Simulation summary

We ran r²SCAN on r²SCAN+rVV10 geometries on an F atom (bonded to Hf; one of 4 alike) of intact adsorbed HfF4 on α-cristobalite SiO$_{2}$(101) surface with 2.4 OSi(CH3)3 and 2.4 OH groups per nm² (at a coverage of 0.61/nm²) (remark: one of several forms of this termination) and found that its ground-state q$_{Bader}$(F) is -0.70 e, its final-state Bader charge of F, including the core-hole charge is 0.03 e, its ΔN$_{Bader}$ of the adsorbate (core-hole state minus ground state, overestimates charge transfer) is 0.11 and its highest minus lowest initial-state F 1s core-level shift (CLS) among like atoms is 0.33 eV.
We ran r²SCAN on r²SCAN+rVV10 geometries on a surface F atom (bonded to Si; level with the surface's top heavy atom; one of 9 alike) of β-Si3N4(0001) with 6.0 F and 6.0 NH per nm² and found that its ground-state q$_{Bader}$(F) is -0.86 e and its final-state Bader charge of F, including the core-hole charge is -0.03 e.
When an F atom (bonded to Si, and to Hf of the surface; one of 2 alike) of intact adsorbed SiF4 on ($\bar{1}$11)-oriented monoclinic HfO$_{2}$ after surface hydroxylation (2.3 × 10¹⁴ terminal and 2.3 × 10¹⁴ bridging OH groups/cm²) (at a coverage of 0.76/nm²) is calculated with r²SCAN on r²SCAN+rVV10 geometries, the ground-state q$_{Bader}$(F) is -0.83 e, the final-state Bader charge of F, including the core-hole charge is -0.04 e, the ΔN$_{Bader}$ of the adsorbate (core-hole state minus ground state, overestimates charge transfer) is 0.18 and the highest minus lowest initial-state F 1s core-level shift (CLS) among like atoms is 0.33 eV.
We ran r²SCAN on r²SCAN+rVV10 geometries on an F atom (in C2HF3O2; bonded to C; one of 3 alike) of reacted CF3COOH (inserted into a surface Si-Si bond) on Si(100)-(2×1) slab with one OH at the same end of every dimer in a row and one H at the opposite end (at a coverage of 0.85/nm²) (remark: other products may be lower) and found that its ground-state q$_{Bader}$(F) is -0.67 e, its final-state Bader charge of F, including the core-hole charge is 0.07 e, its ΔN$_{Bader}$ of the adsorbate (core-hole state minus ground state, overestimates charge transfer) is 0.20 and its highest minus lowest initial-state F 1s core-level shift (CLS) among like atoms is 0.06 eV.
We ran r²SCAN on r²SCAN+rVV10 geometries on an F atom (bonded to P; accepting 2 H bonds from O; one of 4 alike) of intact adsorbed PF5 on hydroxylated α-Al2O3(0001), with 15.3 bridging OH per nm² (coverage 0.73 per nm²) (remark: at best metastable, as a reacted form is lower; a bond of the surface opens) and found that its ground-state q$_{Bader}$(F) is -0.81 e, its final-state Bader charge of F, including the core-hole charge is -0.02 e, its ΔN$_{Bader}$ of the adsorbate (core-hole state minus ground state, overestimates charge transfer) is 0.14 and its highest minus lowest initial-state F 1s core-level shift (CLS) among like atoms is 0.17 eV.
When an F atom (bonded to C; one of 6 alike) of intact adsorbed hexafluoroacetylacetone (enol) on bare NiSi(010), in the setting Pnma, whose b is the shortest axis (coverage 0.89 per nm²) is calculated with r²SCAN on r²SCAN+rVV10 geometries (remark: the thin slab distorts; the surface is metastable, as it has a lower form), the ground-state q$_{Bader}$(F) is -0.67 e, the final-state Bader charge of F, including the core-hole charge is 0.05 e, the ΔN$_{Bader}$ of the adsorbate (core-hole state minus ground state, overestimates charge transfer) is 0.45 and the highest minus lowest initial-state F 1s core-level shift (CLS) among like atoms is 0.39 eV.
We ran r²SCAN on r²SCAN+rVV10 geometries on an F atom (in C4F4; bonded to C; F-C 1.31 Å; one of 2 alike) of reacted hexafluorobutadiene (split into 2 × F (on Al) and C4F4 (on Al and Ni)) on bare NiAl(110) (coverage 1.08 per nm²) (remark: other products may be lower) and found that its ground-state q$_{Bader}$(F) is -0.64 e, its final-state Bader charge of F, including the core-hole charge is 0.05 e, its ΔN$_{Bader}$ of the adsorbate (core-hole state minus ground state, overestimates charge transfer) is 0.67 and its highest minus lowest initial-state F 1s core-level shift (CLS) among like atoms is 0.22 eV.